Calculated properties

We ran r2SCAN on (Ca, Zr)-codoped w-AlN with Ca on 12.5% and Zr on 12.5% of cation sites (stress-free, one quasi-random Al36Ca6Zr6N48 cell, single domain) (remark: not checked against measurements) and found that its e33 is 1.92 C/m², its e31 is -0.65 C/m², its e15 is -0.28 C/m² and its effective e31 of a clamped film is -1.56 C/m².

We ran harmonic transition-state theory on RPBE//rev-vdW-DF2 on the reaction MoH2Cp2* + H* → MoHCp2* + H2* on Mo(110) precovered with 4.6 H per nm² (1.75 nm² cell) (remark: only an estimate, as no saddle converged; may be too fast, as any rise to the separated fragments isn't counted) and found that its 200 °C forward rate constant per site at unit coverages, log10(k/s⁻¹) is -11.7, its 300 °C forward rate constant per site at unit coverages, log10(k/s⁻¹) is -7.3 and its 400 °C forward rate constant per site at unit coverages, log10(k/s⁻¹) is -4.3.

We ran r2SCAN ΔSCF on r2SCAN+rVV10 geometries on a surface Ni atom (bonded to 6 Al and 4 Ni, and to Cl of the adsorbate; 0.2 Å below the adsorbate-free surface's top heavy atom; one of 2 alike) beside reacted SiMeCl3 (split into CH3Cl2Si (on Ni) and Cl (on Al and Ni)) on clean NiAl(110) (coverage 1.08 per nm²) (remark: its lab check passed, but had no case like this; other products may be lower) and found that its Ni 2p3/2 XPS peak position on a Fermi-referenced binding-energy scale calibrated with one measured line is 852.45 eV, its E_B(Ni 2p3/2) − E_B(substrate Ni 2p3/2) is -0.42 eV, its initial-state contribution to the substrate-referenced nickel 2p3/2 binding-energy shift is -0.38 eV and its final-state term of ΔE_B(Ni 2p3/2) relative to the substrate peak is -0.04 eV.

When the decomposition of surface-bound CH3N(CH3)CH2CHN(CH3)CH3 to surface-bound CH3N(CH3)CH2CN(CH3)CH3 and hydrogen adatom on Co(0001) is calculated with harmonic transition-state theory on optB88-vdW//rev-vdW-DF2 (remark: the same calculation in rev-vdW-DF2 missed its lab check on barriers), the log10 of the forward rate constant in s⁻¹ at 200 °C is 9.1, the log10 of the forward rate constant in s⁻¹ at 300 °C is 9.8, the log10 of the forward rate constant in s⁻¹ at 400 °C is 10.3 and the log10(k_rev/s⁻¹) at 300 °C, per site at unit coverages is 7.4.

We ran HSE06//r2SCAN+rVV10 on the removal of one surface atom as AsCl3(g) on GaAs(110) surface carrying 13.3 adsorbed chlorine atoms per nm², with no adsorbates beforehand (1.35 nm² cell) (remark: not checked against measurements; a rebuilt layer, which a real surface needn't reach; an upper bound) and found that its removal energy at the easiest site found, with any ligands taken from the surface is 0.74 eV.

When gaseous Al(CF3)⁻ (doublet, anion of: (trifluoromethyl)aluminium) is calculated with ωB97X-D3(BJ), the zero-point energy is 0.329 eV, the lowest harmonic wavenumber ν̃_min is 148 cm^-1 and the harmonic wavenumber of the highest-frequency mode is 1128 cm^-1.

When a Zn atom (bonded to 5 O at 2.00 to 2.26 Å) in a-In–Ga–Zn–O with cation ratio In:Ga:Zn = 4:2:3 (defect-free, quenched sample 5) is calculated with LAK on r2SCAN geometries (remark: such values missed their lab check; a learned potential made the glass), the ⁶⁷Zn NMR quadrupolar coupling parameter C_Q is 21.5 MHz.

When gaseous Ni(CNMe) (name: (methyl isocyanide)nickel) is calculated with ωB97M-V without VV10//ωB97X-D3(BJ) (remark: not checked against measurements), the isotropic static electronic polarizability is 11.7 Å3.